Calculated properties

We ran r²SCAN+rVV10 on C<sub>16</sub>H<sub>22</sub>ORu [P-1, triclinic] and found that its per-atom electron population of the occupied O(2p) states is 4.4 and its O 2p-band center vs. VBM (occupied states) is -6.42 eV.
When Zn<sub>5</sub>Pt<sub>6</sub>Ti [C2/m, monoclinic] is calculated with r²SCAN, the EFG V<sub>zz</sub> (Ti) is -1.66 ×10²¹ V/m², the EFG asymmetry (Ti) is 0.48, the magnitude of e²qQ/h at the Ti site is 9.90 MHz and the highest zero-field quadrupole resonance frequency of the Ti nuclei is 2.07 MHz.
We ran r²SCAN on GaAu<sub>2</sub>Ca<sub>6</sub> [Fmmm, orthorhombic] and found that its energy width ΔE of the hyperbolic window is 0.00 eV and its average interband ε₂ between 800 and 2500 nm is 33.
We ran r²SCAN on Sc<sub>4</sub>GeCAs [I4mm, tetragonal] and found that its volume is 19 A^3/atom.
We ran r²SCAN on SnAgLa<sub>6</sub> [I4/mmm, tetragonal] and found that its Drude plasma frequency is 2.50 eV, its Fermi-surface rms average of v<sub>F</sub> is 3.34 ×10⁵ m/s, its ρ<sub>0λ</sub> product is 28.0 ×10⁻¹⁶ Ω m², its ω<sub>p</sub>,min is 2.29 eV, its highest plasma frequency ω<sub>p</sub> in any direction is 2.60 eV and its ρ<sub>0λ</sub> along the best axis is 25.5 ×10⁻¹⁶ Ω m².
We ran r²SCAN on PtNi<sub>2</sub>Sr [R-3m, rhombohedral] and found that its ε″ (interband, 0.5 eV) is 39, its ε″ (interband, 0.75 eV) is 62, its ε″ (interband, 1 eV) is 32, its ε″ (interband, 1.25 eV) is 24, its ε″ (interband, 1.5 eV) is 16 and its ε″ (interband, 2 eV) is 11.
When Ho<sub>2</sub>SiO<sub>5</sub> (holmium monosilicate) [P2<sub>1</sub>/c, monoclinic] is calculated with r²SCAN, the second-order elastic constant C<sub>46</sub> is -19.2 GPa.
We ran r²SCAN on Cr<sub>6</sub>ScGe<sub>6</sub> [Amm2, orthorhombic] (remark: metallic, and in good metals electrons carry most of the heat) and found that its B/G ratio is 1.04, its longitudinal wave velocity is 5.56 km s⁻¹, its v<sub>t</sub> is 3.61 km s⁻¹, its mean sound speed is 3.96 km s⁻¹, its Debye temperature is 476 K and its lower limit of lattice thermal conductivity is 1.2 W/(m K).